Computed values

Task: estimate the SCAN+rVV10 result for NaBaTiBiO6 in F-43m (+1% biaxial strain in the (001) plane).
Answer: energy relative to the unstrained structure 2.519 meV/atom and average in-plane stress (tensile positive) 3.373 GPa

Task: estimate the PBEsol result for BaSrAg2Au2Sn2Se8 in P2 (+2% biaxial strain in the (001) plane).
Answer: energy relative to the unstrained structure 2.221 meV/atom and average in-plane stress (tensile positive) 0.684 GPa

Task: estimate the PET-MAD-S 1.6+D3(BJ) (machine-learned potential) result for Ga7AlSe5S3 in P3m1 (+2.25% biaxial strain in the (0001) plane).
Answer: energy relative to the unstrained structure 9.140 meV/atom and average in-plane stress (tensile positive) 2.668 GPa

Task: estimate the LDA result for MgZrF6 in P4/mmm (+1.6% biaxial strain in the (001) plane).
Answer: energy relative to the unstrained structure 6.960 meV/atom and average in-plane stress (tensile positive) 4.091 GPa

Q: What does r2SCAN give for Sr2PtNiO6 in R-3 (-1.5% biaxial strain in the (11-20) plane)?
A: The energy relative to the unstrained structure is 4.204 meV/atom and the average in-plane stress (tensile positive) is -3.715 GPa.

Q: What does PBEsol give for GaIn<sub>2</sub>S in Cmcm, no. 63 (-3% biaxial strain in the (010) plane, other dimensions held) (remark: doubtful)?
A: The energy relative to the unstrained structure is 16.32 meV/atom.

Q: What does PBEsol give for HgZn3S2Se2 in R3m (-1% biaxial strain in the (0001) plane)?
A: The energy relative to the unstrained structure is 1.814 meV/atom and the average in-plane stress (tensile positive) is -1.194 GPa.

Q: What does PBEsol give for Sc<sub>2</sub>O<sub>3</sub> (scandia) in Pbca, no. 61 (+2.4% biaxial strain in the (100) plane)?
A: The energy relative to the unstrained structure is 11.83 meV/atom and the average in-plane stress (tensile positive) is 6.756 GPa.

Task: estimate the PBEsol result for SrB<sub>6</sub> (strontium hexaboride) in Pm-3m, no. 221 (-1.5% uniaxial strain along [110]).
Answer: energy relative to the unstrained structure 1.621 meV/atom and σ (uniaxial, tension positive) -3.312 GPa

Task: estimate the PBEsol result for Be<sub>3</sub>CdHg<sub>3</sub>S<sub>7</sub> in R3m, no. 160 (+0.5% uniaxial strain along [0001]).
Answer: energy relative to the unstrained structure 0.185 meV/atom and σ (uniaxial, tension positive) 0.610 GPa

Task: estimate the PBEsol result for Fe<sub>4</sub>Ge<sub>3</sub>Si<sub>3</sub> in C222, no. 21 (-0.75% uniaxial strain along [001]).
Answer: energy relative to the unstrained structure 0.559 meV/atom and σ (uniaxial, tension positive) -1.844 GPa

Task: estimate the PBEsol result for AgAlSc<sub>4</sub>Se<sub>8</sub> in P-42m, no. 111 (+2.4% uniaxial strain along [100]).
Answer: energy relative to the unstrained structure 0.694 meV/atom and σ (uniaxial, tension positive) 0.369 GPa

Q: What does PET-OMAD-S (machine-learned potential) give for HfV2C2 in R-3m (-1.5% uniaxial strain along [11-20])?
A: The energy relative to the unstrained structure is 2.722 meV/atom and the σ (uniaxial, tension positive) is -5.197 GPa.

Task: estimate the PET-OMat-S+D3(BJ) (machine-learned potential) result for HfSSe<sub>5</sub>Sn<sub>2</sub> in P3m1, no. 156 (-0.75% uniaxial strain along [1-100]).
Answer: energy relative to the unstrained structure 0.413 meV/atom and σ (uniaxial, tension positive) -0.719 GPa

Task: estimate the Stillinger-Weber (force field) result for Cd3Hg2S3Te2 in I-4m2 (+2.4% uniaxial strain along [001], other dimensions held).
Answer: energy relative to the unstrained structure 3.991 meV/atom and σ (uniaxial, tension positive) 1.871 GPa

Q: What does rev-vdW-DF2 give for C<sub>2</sub>N<sub>2</sub> (dicyanogen) in Pbca, no. 61 (-1% biaxial strain in the (001) plane)?
A: The energy relative to the unstrained structure is 0.358 meV/atom and the average in-plane stress (tensile positive) is -0.134 GPa.

Q: What does r2SCAN give for WO<sub>3</sub> (tungsten(VI) oxide) in P-42<sub>1</sub>m, no. 113 (+3% shear strain between [110] and [001])?
A: The energy relative to the unstrained structure is 2.492 meV/atom and the shear stress is 1.890 GPa.

Task: estimate the PET-OMat-S (machine-learned potential) result for Pd6NiBi in P4/mmm (+2% uniaxial strain along [001], other dimensions held).
Answer: energy relative to the unstrained structure 3.161 meV/atom and σ (uniaxial, tension positive) 3.121 GPa

Q: What does LDA give for Ge<sub>2</sub>SeSnTe<sub>2</sub> in Cm, no. 8 (+1.5% uniaxial strain along [010], other dimensions held)?
A: The energy relative to the unstrained structure is 1.858 meV/atom and the σ (uniaxial, tension positive) is 1.495 GPa.

Q: What does r²SCAN+SOC give for CuGa<sub>3</sub>Y<sub>2</sub>Zn<sub>4</sub> in P-4m2, no. 115 (-1% biaxial strain in the (100) plane)?
A: The energy relative to the unstrained structure is 2.176 meV/atom and the average in-plane stress (tensile positive) is -1.973 GPa.

Task: estimate the PET-OMat-S (machine-learned potential) result for Ni<sub>2</sub>PdPt<sub>2</sub>Ru in P4/mmm, no. 123 (-2% biaxial strain in the (001) plane).
Answer: energy relative to the unstrained structure 9.471 meV/atom and average in-plane stress (tensile positive) -5.846 GPa

Task: estimate the PET-OMat-S (machine-learned potential) result for AlCoPtTi in F-43m, no. 216 (-2.4% uniaxial strain along [001]).
Answer: energy relative to the unstrained structure 3.342 meV/atom and σ (uniaxial, tension positive) -3.163 GPa

Task: estimate the MACE-MPA-0 (machine-learned potential) result for GeSiO4 in P-421m (-1.6% biaxial strain in the (100) plane).
Answer: energy relative to the unstrained structure 6.861 meV/atom and average in-plane stress (tensile positive) -7.783 GPa

Task: estimate the LDA result for AlLaO<sub>6</sub>ScY in R3, no. 146 (-1.5% uniaxial strain along [11-20]).
Answer: energy relative to the unstrained structure 2.040 meV/atom and σ (uniaxial, tension positive) -3.620 GPa

Q: What does PET-OMAD-S (machine-learned potential) give for Cd<sub>3</sub>Te<sub>5</sub>Zn<sub>2</sub> in Cm, no. 8 (-1.6% biaxial strain in the (100) plane)?
A: The energy relative to the unstrained structure is 3.414 meV/atom and the average in-plane stress (tensile positive) is -1.103 GPa.

Task: estimate the MACE-MPA-0 (machine-learned potential) result for AlFe<sub>3</sub>InSi<sub>3</sub> in P-1, no. 2 (+2% biaxial strain in the (001) plane, other dimensions held).
Answer: energy relative to the unstrained structure 10.37 meV/atom and average in-plane stress (tensile positive) 6.061 GPa

Task: estimate the HSE06 result for D019 Co<sub>3</sub>W in P6<sub>3</sub>/mmc, no. 194 (+1.2% biaxial strain in the (0001) plane) (remark: doubtful).
Answer: energy relative to the unstrained structure 6.236 meV/atom and average in-plane stress (tensile positive) 6.408 GPa

Task: estimate the MACE-MPA-0 (machine-learned potential) result for D019 Ni<sub>3</sub>Sn (+2% uniaxial strain along [0001], other dimensions held).
Answer: energy relative to the unstrained structure 4.263 meV/atom and σ (uniaxial, tension positive) 5.152 GPa

Q: What does PET-OMAD-S (machine-learned potential) give for α-magnesium pyrovanadate in P2<sub>1</sub>/c, no. 14 (-3% uniaxial strain along [010], other dimensions held)?
A: The energy relative to the unstrained structure is 5.731 meV/atom and the σ (uniaxial, tension positive) is -5.354 GPa.

Q: What does EAM (force field) give for Al<sub>7</sub>Ti<sub>3</sub> in C2/m, no. 12 (-1.2% biaxial strain in the (001) plane)?
A: The energy relative to the unstrained structure is 3.541 meV/atom and the average in-plane stress (tensile positive) is -2.903 GPa.

Q: What does SevenNet-l3i5 (machine-learned potential) give for NbO<sub>14</sub>Sb<sub>3</sub>Sr<sub>4</sub> in Cm, no. 8 (-1% biaxial strain in the (001) plane)?
A: The energy relative to the unstrained structure is 2.303 meV/atom and the average in-plane stress (tensile positive) is -2.569 GPa.

Task: estimate the TM result for InN in P42/mnm (-1% biaxial strain in the (001) plane).
Answer: energy relative to the unstrained structure 1.405 meV/atom and average in-plane stress (tensile positive) -1.145 GPa